Calculated properties

A neutral In$_{\mathrm{Bi}}$ center in a sheet of BiInSe$_{3}$ (pure-element reservoirs, 35-atom supercell) was studied in DFT-PBE (remark: doubtful: it includes the strain energy of another functional's geometry), where its formation energy equals -0.4 eV. A neutral V$_{\mathrm{Zn}}$ center in CdSSeZn (P3m1, no. 156) ((0001) biaxial strain ε = -1.5% (indexed on the ordered crystal's axes), 36 atoms per cell, elemental reference states) was studied in DFT (LDA), where its formation energy equals 2.7 eV. Within PET-MAD-S 1.6 (machine-learned potential), a neutral Ti$_{\mathrm{i}}$ center in Ba$_{2}$NbO$_{6}$Ti (P4/mmm, no. 123) (pure-element reservoirs, 30-atom supercell) is found to have a formation energy of 4.7 eV. Within DFT (r2SCAN), a neutral V$_{\mathrm{Cu}}$ center in AlCuPt$_{2}$ (P4/mmm, no. 123) (pure-element reservoirs, 32-atom supercell) (remark: doubtful: it includes the strain energy of another functional's geometry) is found to have a formation energy of 1.4 eV. Within DFT (r2SCAN), a neutral Li$_{\mathrm{i}}$ center in ordered Si$_{0.75}$Sn$_{0.25}$ (P$\bar{4}$m2, no. 115) (+1.6% biaxial (001) strain, 32-atom supercell, Si-rich conditions) is found to have a formation energy of 0.0 eV. Within PBE+D3(BJ), a neutral V$_{\mathrm{Te}}$ center (site 6 of 7) in Mo$_{2}$SeTe$_{7}$W$_{2}$ (Pm, no. 6) (pure-element reservoirs, 24-atom supercell) is found to have a formation energy of 2.4 eV. Within PET-OMat-S (machine-learned potential), a neutral Ta vacancy in TaWSi2C4 (P3m1) (32-atom cell, from the pure elements) is found to have a formation energy of 3.2 eV. Within PBEsol+D3, a neutral Ga-on-In antisite (site 1 of 2) in In2AlGaO6 (R3) (40-atom cell, from the pure elements) (remark: doubtful: it includes the strain energy of another functional's geometry) is found to have a formation energy of -0.6 eV. A neutral V$_{\mathrm{Ni}}$ center in Ni$_{2}$Pt (Immm, no. 71) (27-atom supercell, Pt-rich conditions) was studied in PET-OMat-S (machine-learned potential), where its formation energy equals 1.2 eV. A neutral P-on-Te antisite in a sheet of FePTe3 (30-atom cell, from the pure elements) was studied in DFT-PBEsol (remark: doubtful: it includes the strain energy of another functional's geometry), where its formation energy equals -0.3 eV. A neutral Zr-on-V antisite in C15 ZrV2 (Fd-3m) (24-atom cell, V-rich) was studied in DFT (r2SCAN), where its formation energy equals 0.3 eV. A neutral W$_{\mathrm{Te}}$ center (site 2 of 3) in MoSeTe$_{3}$W (P3m1, no. 156) (pure-element reservoirs, 24-atom supercell) was studied in DFT-PBEsol (remark: doubtful: it includes the strain energy of another functional's geometry), where its formation energy equals 4.5 eV. Within MACE-MPA-0 (machine-learned potential), a neutral V$_{\mathrm{Co}}$ center (site 1 of 2) in Co$_{3}$NiSi$_{8}$ (I4/mmm, no. 139) (pure-element reservoirs, 24-atom supercell) is found to have a formation energy of 2.8 eV. A neutral W$_{\mathrm{Se}}$ center (next to 1 Mo and 2 W) in a sheet of Mo$_{2}$S$_{2}$Se$_{4}$W (pure-element reservoirs, 27-atom supercell) was studied in revPBE (remark: doubtful: it includes the strain energy of another functional's geometry), where its formation energy equals 6.0 eV. A neutral V$_{\mathrm{Zr}}$ center (site 2 of 4) in CN$_{5}$Zr$_{6}$ (P2/m, no. 10) (pure-element reservoirs, 24-atom supercell) was studied in DFT-PBEsol, where its formation energy equals 4.3 eV. Within DFT (LDA), a neutral V$_{\mathrm{Cu}}$ center in AsCu$_{2}$Mn$_{2}$Sb (P4mm, no. 99) (pure-element reservoirs, 24-atom supercell) (remark: not the ground state; doubtful: it includes the strain energy of another functional's geometry) is found to have a formation energy of -0.2 eV. Within SevenNet-l3i5 (machine-learned potential), a neutral Ga-on-Al antisite (site 1 of 2) in GaAl3N4 (P-42m) (under -3% of biaxial strain in the (001) plane, 32-atom cell, from the pure elements) is found to have a formation energy of 1.9 eV. Within DFT-PBE, a neutral Ge$_{\mathrm{Si}}$ center (site 1 of 2) in ordered Ge$_{0.25}$Si$_{0.75}$O$_{2}$ (C2, no. 5) (pure-element reservoirs, 24-atom supercell) (remark: doubtful: it includes the strain energy of another functional's geometry) is found to have a formation energy of 3.7 eV. A neutral V$_{\mathrm{Zr}}$ center in ordered Zr$_{0.5}$Ti$_{0.5}$N (P3m1, no. 156) (pure-element reservoirs, 36-atom supercell) was studied in DFT (r2SCAN), where its formation energy equals 3.6 eV. Within PBE+D3(BJ), a neutral V$_{\mathrm{Te}}$ center in ordered GaTe$_{0.5}$Se$_{0.5}$ (P$\bar{6}$m2, no. 187) (pure-element reservoirs, 32-atom supercell) (remark: doubtful) is found to have a formation energy of 2.2 eV. A neutral N$_{\mathrm{i}}$ center in Al$_{4}$GaN$_{6}$Y (Cm, no. 8) (pure-element reservoirs, 36-atom supercell) was studied in DFT (r2SCAN) (remark: doubtful: it includes the strain energy of another functional's geometry), where its formation energy equals 3.2 eV. Within DFT-PBE, a neutral V$_{\mathrm{S}}$ center in ordered ZnS$_{0.5}$Se$_{0.5}$ (P$\bar{4}$m2, no. 115) ((001) biaxial strain ε = -1%, 32-atom cell, relative to the pure elements) is found to have a formation energy of 3.5 eV. A neutral O$_{\mathrm{i}}$ center in D019 Co$_{3}$W (24-atom supercell, Co-rich conditions) was studied in DFT-PBE, where its formation energy equals 1.2 eV. Within PET-MAD-S 1.6 (machine-learned potential), a neutral V$_{\mathrm{Nb}}$ center in NbW$_{3}$ (P4/mmm, no. 123) (32-atom supercell, Nb-rich conditions) is found to have a formation energy of 4.3 eV. Within PBE+D3(BJ), a neutral V$_{\mathrm{As}}$ center (next to 4 Ga) in AlAs$_{4}$Ga$_{2}$In (R3m, no. 160) (pure-element reservoirs, 32-atom supercell) (remark: doubtful: it includes the strain energy of another functional's geometry) is found to have a formation energy of 3.1 eV. A neutral H$_{\mathrm{i}}$ center in zinc-blende AlP (54-atom supercell, P-rich conditions) was studied in DFT-PBE (remark: doubtful: it includes the strain energy of another functional's geometry), where its formation energy equals 1.9 eV. A neutral Hf$_{\mathrm{Ti}}$ center in ordered Hf$_{0.5}$Ti$_{0.5}$O$_{2}$ (C2/m, no. 12) (pure-element reservoirs, 36-atom supercell) was studied in PET-OMat-S (machine-learned potential), where its formation energy equals -1.4 eV. Within DFT (r2SCAN), a neutral Li$_{\mathrm{i}}$ center in AlGa$_{2}$N$_{3}$ (P6$_{3}$mc, no. 186) (pure-element reservoirs, 48-atom supercell) (remark: doubtful: it includes the strain energy of another functional's geometry) is found to have a formation energy of 3.0 eV. A neutral S-on-Te antisite in a sheet of Y2Te2S (35-atom cell, from the pure elements) was studied in SevenNet-l3i5 (machine-learned potential), where its formation energy equals -1.2 eV. A neutral V$_{\mathrm{Ti}}$ center in P$_{2}$S$_{6}$Ti (Fdd2, no. 43) (pure-element reservoirs, 36-atom supercell) was studied in MACE-MPA-0+D3(BJ) (machine-learned potential), where its formation energy equals 6.2 eV. Within DFT-PBEsol, a neutral Tl-on-Cu antisite in Cu2TlTe2 (I4/mmm) (25-atom cell, from the pure elements) is found to have a formation energy of 1.1 eV. Within DFT (LDA), a neutral V$_{\mathrm{S}}$ center (next to 3 Mo) in MoS$_{2}$Te$_{2}$W (P3m1, no. 156) (pure-element reservoirs, 24-atom supercell) (remark: doubtful: it includes the strain energy of another functional's geometry) is found to have a formation energy of 3.8 eV.